First-principles data

Within DFT (r2SCAN), Nb2W3B2 [C2/m] is found to have a mean net atomic charge of Nb from Bader analysis of 1.14 e, a mean net atomic charge of W from Bader analysis of -0.03 e and a mean net atomic charge of B from Bader analysis of -1.09 e.
Ca₂CuO₂I [R-3m] was studied in DFT (r2SCAN), where its splitting of the top two valence bands equals 0.00 eV.
Within DFT (r2SCAN), Pd₂CuAu₃ [Cmmm] is found to have a CIE 1976 lightness of 81, an a* value of 2, a b* (CIELAB color) of 6 and a CIELAB chroma C* of 7.
Within r2SCAN+rVV10, CaY₂Se₄ [Imma] is found to have a K/G of 1.48, a longitudinal sound velocity of 4.50 km s⁻¹, a transverse wave speed cT of 2.68 km s⁻¹, a Debye sound velocity vD of 2.97 km s⁻¹, a θD of 291 K and a minimum phonon thermal conductivity of 0.60 W/(m·K).
Within DFT (r2SCAN), SrGeF₆ [R-3m] is found to have a basal-plane hole effective mass of 2.2 m₀ and a c-axis hole effective mass of 9.6 m₀.
CaAgAu₂Ga₂ [P-3m1] was studied in DFT (r2SCAN), where its shortest Au–Ga bond length equals 2.58 Å, its shortest Ag–Ga bond length equals 2.93 Å and its shortest Ca–Au bond length equals 3.23 Å.
La₃AuC [C2/m] was studied in DFT (r2SCAN), where its mean net atomic charge of La from Bader analysis equals 1.19 e, its mean net atomic charge of Au from Bader analysis equals -1.56 e and its mean net atomic charge of C from Bader analysis equals -1.99 e.
Within DFT (r2SCAN), Ti₄C₂SbSe [P-6m2] is found to have a hyperbolic bandwidth of 0.00 eV and a mean imaginary dielectric constant ε₂ due to interband transitions at wavelengths of 800 to 2500 nm of 35.